formula & symmetry & method & compression modulus [GPa] \\
\hline
Cd₂Si₂SbAs₃ & C2, monoclinic & PBEsol & 62 \\
Mg₂Al₃GaO₈ & R3̄m, rhombohedral & PBEsol & 188 \\
HfTiNi8 & P4/m & SevenNet-l3i5 (machine-learned potential) & 195 \\
MgCd₂Sc₆In₃ & C2/m, monoclinic & PET-MAD-S 1.6 (machine-learned potential) & 62 \\
BaAl₂Po₄ & I422, tetragonal & PBEsol & 25 \\
LaScLu₂S₆ & Pmn2₁, orthorhombic & PET-OMAD-S (machine-learned potential) & 61 \\
GaAlBAs₃ & Cm, monoclinic & PBEsol & 86 \\
Ti₃Ir₂Zn₃ & P6̄2m, hexagonal & MACE-MPA-0 (machine-learned potential) & 114 \\
chalcopyrite ZnSiAs₂ & - & PBEsol & 75 \\
Ba₂Zn₂PAsO & Cm, monoclinic & SevenNet-l3i5 (machine-learned potential) & 44 \\
Ta₂MoSi₂C₅ & P3m1, trigonal & PBEsol & 214 \\
MnAg4Au4Cu2 & Cm & MACE-MPA-0 (machine-learned potential) & 107 \\
RhAg2Zn5 & I4/mmm & PET-MAD-S 1.6 (machine-learned potential) & 104 \\
MgBeSn2P4 & I-4 & HSE06 & 72 \\
Ba₂BiI & R3̄m, rhombohedral & PBEsol & 21 \\
Nb₂WGe₆ & C222, orthorhombic & r2SCAN & 165 \\